Computed values

Co interstitial in hydrogenated amorphous silicon carbonitride (a-SiCN:H, 21 at.% H), defect charge -1, E_F at mid-gap, mean over cells (lowest-energy site in each); HSE06 on r2SCAN geometries (remark: not checked against measurements; the glass is a bond-switching model; the guest binds to a flaw of the glass in some cells; the glass settled further in some cells); solution energy (against a free Co atom) -2.24 eV
aminated m-HfO2(001) holding bridging NH2 and bridging OH at 3.8 and 3.8 per nm² respectively, recoil ejection of H from the surface, 1.06 nm² slab at 0 K, H launched along the outward normal from 1.39 Å below the top atom, 1 bond to substrate O; r2SCAN molecular dynamics (remark: not checked against measurements); outward kinetic energy left to the H once it has escaped (estimated after a recoil of 6.002 eV) 0.14 eV; outward kinetic energy left to the H once it has escaped (estimated after a recoil of 7.621 eV) 2.00 eV
bixbyite In2O3 [Ia-3], Si on In's site next to interstitial O, charge -1, C1 symmetry, local vibrational mode: the 3rd highest of 6 found about its light atoms, mainly a stretch of O-Si; RPBE at r2SCAN's lattice (remark: its lab check passed, but had no case like this; further local modes may be missing); harmonic wavenumber 871 cm-1
reaction Ni(dmap)2* → Ni(CH3N(CH3)CHCH(CH3)O)(dmap)* + H* on Ni/Si-terminated NiSi(111) precovered with 3.9 CH3 per nm², 1.54 nm² cell, dmap: 1-dimethylamino-2-propoxide; rev-vdW-DF2 (remark: the layer rearranges into a higher form than its reference, and a lower one may exist); C-H distance in the transition state (breaking bond) 2.09 Å; magnitude of the transition state's imaginary frequency (rigid slab) 793 cm-1; net Bader charge on the adsorbate in the transition state -2.17 e; zero-point correction to the forward barrier -0.25 eV